First-principles data

InGa3N4 (I-42m), (100) surface, 9.3 Å film
functional: HISS
VBM depth below vacuum: 5.05 eV

Cd$_4$S$_3$Te (0 1 0) (Cm), 6.4 Å film
functional: r2SCAN+rVV10
VBM depth below vacuum: 6.06 eV

Hf$_2$S$_4$Se$_2$Sn (Cm), sheet, 2 layers
functional: HSE06+D3
remark: doubtful
VBM depth below vacuum: 6.61 eV

MoSSe$_3$W, sheet
functional: r2SCAN-L
remark: doubtful
VBM depth below vacuum: 5.58 eV

Cd$_2$Se$_3$Zn (11$\bar{2}$0) (P3m1), 4.2 Å film
functional: HSE
VBM depth below vacuum: 6.36 eV

CdI$_2$ (P$\bar{3}$m1), sheet, 4 layers
functional: HSE06+D3
VBM depth below vacuum: 6.99 eV

O$_5$S$_2$Ti$_2$Y$_2$ (1 0 1) (I4/mmm), 11.1 Å film
functional: EV93
VBM depth below vacuum: 4.47 eV

MgBeCd2Te4 (Cm), (010) surface, 6.6 Å film
functional: MS1
VBM depth below vacuum: 5.48 eV